r²SCAN gives KHg4Bi3 in P4/mmm (-4.5% (001) biaxial strain, out-of-plane dimension fixed) a theoretical band gap Eg of 0.00 eV.

HSE predicts that W3Si2 in P4/mbm (constrained to the Nb3Si2 lattice) has a theoretical band gap Eg of 0.00 eV.

HSE gives W2Ru4IrPt in P1 a near-Fermi-level density of states (DOS, window half-width ≈ 0.4 eV) of 0.318 states/eV per atom.

GGA-PBEsol gives NaTl2TaSe4 in I-42m an electron effective mass of 0.83 m_e.

BEEF-vdW predicts that In6NP4As in P3m1 has a theoretical band gap Eg of 0.00 eV.

r2SCAN+D3(BJ)-ATM gives ordered Hf0.5Ti0.5Zn2Al3 in I-42m a theoretical band gap Eg of 0.00 eV.

Stillinger-Weber (force field) predicts that ordered Hg0.75Zn0.25S0.5Se0.5 in P3m1 has an elastic modulus C44 of 21.72 GPa, a VRH Poisson's ratio of 0.336, an isotropic aggregate VP of 3.635 km s⁻¹, a shear sound speed (polycrystalline) of 1.806 km s⁻¹ and a Debye temperature derived from elastic moduli of 206.0 K.

GGA-PBEsol predicts that SrZrF6 (strontium hexafluorozirconate) in Fm-3m (remark: doubtful) has an electron effective mass of 3.11 m_e.

DD-r2SCANH predicts that NaScS2 in R-3m has a theoretical min. direct gap of 4.022 eV.

LAK predicts that KCuGaF6 in C2 has a magnetization M of 0.11 μB per atom.

r2SCAN+D3(BJ) predicts that C7H3F2As in P21/m (pressurized to 4 GPa) (remark: doubtful) has a direction-averaged hole mass mh (harmonic mean) of 1.989 m_e.

HSE06+D3(BJ) gives Au2N2C2SO in Pm (constrained to the Ag2N2C2SO lattice) an electron effective mass of 0.70 m_e.